Calculated properties

Task: estimate the r²SCAN+D3(BJ) result for triclinic CH8N4O4S [P-1, no. 2] (at p = 0.5 GPa).
Answer: calculated direct gap E_g,dir 5.904 eV